First-principles data

Calculations on the (10-1) surface of SnSi23Se48 in C2 with r2SCAN+rVV10 yield a γ$_{surf}$ of 0.14 J/m². With r2SCAN, we obtain for orthorhombic Al$_6$Fe$_5$Mn(001) in Cmmm, no. 65 a γ$_{surf}$ of 2.40 J/m². With r2SCAN+D4, we obtain for monoclinic Ge$_2$AsS$_2$(40-1) in C2/m, no. 12 (remark: perhaps lowered by a distortion) a γ$_{surf}$ of 0.18 J/m². With r2SCAN+rVV10, we obtain for trigonal Mg$_4$Bi$_2$O$_9$(10-13) in P-3c1, no. 165 a γ$_{surf}$ of 1.60 J/m². Calculations on tetragonal Be$_{16}$Zn$_{15}$CdTe$_{32}$(211) in I-4m2, no. 119 with r2SCAN yield a γ$_{surf}$ of 0.53 J/m². With r2SCAN+rVV10, we obtain for the (102) surface of KSO2Br in Pmmn a γ$_{surf}$ of 0.24 J/m². Calculations on cubic Mg$_{27}$TeSe$_{26}$(100) in Fm-3m, no. 225 with r2SCAN yield a γ$_{surf}$ of 0.38 J/m². With r2SCAN+rVV10, we obtain for monoclinic In$_2$Zn$_3$Te$_6$(100) in C2, no. 5 a γ$_{surf}$ of 0.48 J/m². Calculations on the (213) surface of GaPb2Sb in I-42d with r2SCAN+rVV10 yield a γ$_{surf}$ of 0.54 J/m². Calculations on monoclinic GaCuTeSe(11-1) in Cc, no. 9 with r2SCAN yield a γ$_{surf}$ of 0.42 J/m². Calculations on rhombohedral BiAs(01-12) in R3m, no. 160 with r2SCAN+D4 yield a γ$_{surf}$ of 0.46 J/m². Calculations on monoclinic Ag$_4$In$_3$AlSe$_8$O$_{32}$(42-1) in C2/m, no. 12 with r2SCAN (remark: perhaps lowered by a distortion) yield a γ$_{surf}$ of 0.35 J/m². Calculations on orthorhombic Pt$_{31}$PdS$_{32}$(110) in Immm, no. 71 with r2SCAN (remark: may be polar) yield a γ$_{surf}$ of 1.14 J/m². Calculations on tetragonal Nb$_5$Sr$_2$O$_9$(001) in P4/mmm, no. 123 with r2SCAN yield a γ$_{surf}$ of 1.16 J/m². Calculations on monoclinic WCdMg$_2$O$_6$(10-2) in P2$_1$, no. 4 with r2SCAN yield a γ$_{surf}$ of 1.15 J/m². Calculations on triclinic Hg$_3$Mg$_8$PbS$_{12}$(001) in P1, no. 1 with r2SCAN yield a γ$_{surf}$ of 0.36 J/m². Calculations on orthorhombic NiCoY(103) in Imma, no. 74 with r2SCAN yield a γ$_{surf}$ of 1.59 J/m². With r2SCAN, we obtain for triclinic Ti$_7$GeNb$_8$Sb$_8$O$_{48}$(1-10) in P1, no. 1 a γ$_{surf}$ of 0.82 J/m². With r2SCAN, we obtain for rhombohedral InKO$_2$(10-17) in R-3m, no. 166 a γ$_{surf}$ of 0.71 J/m². With r2SCAN+rVV10, we obtain for cubic AlIn$_3$As$_4$(110) in P-43m, no. 215 a γ$_{surf}$ of 0.75 J/m². Calculations on orthorhombic CoHfSi(201) in Pnma, no. 62 with r2SCAN yield a γ$_{surf}$ of 2.40 J/m². With r2SCAN, we obtain for tetragonal Zn$_5$Sr$_2$Si$_3$(112) in P4mm, no. 99 a γ$_{surf}$ of 0.94 J/m². Calculations on orthorhombic Sn$_8$Mn$_{11}$(001) in Pnma, no. 62 with r2SCAN yield a γ$_{surf}$ of 0.78 J/m². With r2SCAN+rVV10, we obtain for rock-salt PbPo(210) a γ$_{surf}$ of 0.39 J/m². With r2SCAN, we obtain for monoclinic V$_2$As$_4$O$_{15}$(100) in P2$_1$, no. 4 a γ$_{surf}$ of 0.50 J/m². Calculations on triclinic Sr$_3$Ge$_2$O$_7$(011) in P-1, no. 2 with r2SCAN+rVV10 yield a γ$_{surf}$ of 0.60 J/m². With r2SCAN, we obtain for orthorhombic Nb$_2$UO$_7$(111) in Cmcm, no. 63 a γ$_{surf}$ of 0.81 J/m². Calculations on monoclinic Pb$_2$Tl$_2$Te$_3$(11-2) in C2/c, no. 15 with r2SCAN+rVV10 (remark: perhaps lowered by a distortion) yield a γ$_{surf}$ of 0.30 J/m². Calculations on the (0001) surface of In3Te2Se2 in R-3m with PBEsol yield a γ$_{surf}$ of 0.06 J/m². Calculations on cubic NiSc$_2$Si(111) in Fm-3m, no. 225 (no spin) with r2SCAN+rVV10 (remark: perhaps lowered by a distortion) yield a γ$_{surf}$ of 1.46 J/m². With r2SCAN, we obtain for tetragonal GaZnZr$_6$(100) in P4/mmm, no. 123 a γ$_{surf}$ of 1.70 J/m². Calculations on triclinic Bi$_8$La$_{10}$O$_{27}$(010) in P1, no. 1 with r2SCAN (remark: may be polar) yield a γ$_{surf}$ of 0.33 J/m².